SbAlPAs [Cm]
functional: DFT (r2SCAN)
reflectance at 589 nm: 47.66 %
refractive index at 589 nm: 4.271
extinction coefficient at 589 nm: 2.203
refractive index at 193 nm: 1.174
extinction coefficient at 193 nm: 2.416

Si2PN3 [P21]
functional: G0W0+BSE
reflectance at 589 nm: 21.55 %
refractive index at 589 nm: 2.733

Hf2Rh2Zn [Immm]
functional: SOGGA
reflectance at 589 nm: 48.05 %
refractive index at 589 nm: 2.924
extinction coefficient at 589 nm: 2.667
refractive index at 193 nm: 1.593
extinction coefficient at 193 nm: 2.465

YAgO3 [R-3c]
functional: DFT (LDA)
reflectance at 589 nm: 22.68 %
refractive index at 589 nm: 2.109
extinction coefficient at 589 nm: 1.116
refractive index at 193 nm: 2.094
extinction coefficient at 193 nm: 1.331

PtCo3Al4 [P4/mmm]
functional: revTPSS
reflectance at 589 nm: 45.95 %
refractive index at 589 nm: 2.630
extinction coefficient at 589 nm: 2.507
refractive index at 193 nm: 2.181
extinction coefficient at 193 nm: 2.329

Cs4Pb2Cl4IBr3 [Amm2]
functional: DFT-PBEsol
reflectance at 589 nm: 14.18 %
refractive index at 589 nm: 2.208
extinction coefficient at 589 nm: 0.001
refractive index at 193 nm: 1.828

Lu3NiAl3Ge2 [P-62m]
functional: DFT-PBEsol
reflectance at 589 nm: 50.99 %
refractive index at 589 nm: 4.043
extinction coefficient at 589 nm: 2.750
refractive index at 193 nm: 1.166
extinction coefficient at 193 nm: 2.245

W5Mo7 [P2/m], -2% equibiaxial strain in (001)
functional: DFT (r2SCAN)
reflectance at 589 nm: 60.00 %
extinction coefficient at 589 nm: 3.870
refractive index at 193 nm: 1.231
extinction coefficient at 193 nm: 3.484

WO2 [Pbcn], in the SnO2 lattice
functional: DFT-PBEsol
reflectance at 589 nm: 47.17 %
refractive index at 589 nm: 2.655
extinction coefficient at 589 nm: 2.596
refractive index at 193 nm: 2.010
extinction coefficient at 193 nm: 1.093

La2Ni4CuSi3 [P-4m2], -1% biaxial strain in the (110) plane
functional: DFT-PBEsol
reflectance at 589 nm: 53.39 %
refractive index at 589 nm: 2.516
extinction coefficient at 589 nm: 3.038
refractive index at 193 nm: 1.633
extinction coefficient at 193 nm: 1.877

CaZnCdSeO6 [R3], in the CaZnCdTeO6 lattice
functional: B3PW91
reflectance at 589 nm: 10.60 %
refractive index at 589 nm: 1.965
extinction coefficient at 589 nm: 0.000
refractive index at 193 nm: 2.049
extinction coefficient at 193 nm: 0.205

Sn2PN3 [P21]
functional: revTPSS
reflectance at 589 nm: 37.10 %
refractive index at 589 nm: 3.408
extinction coefficient at 589 nm: 1.498
refractive index at 193 nm: 2.102
extinction coefficient at 193 nm: 2.080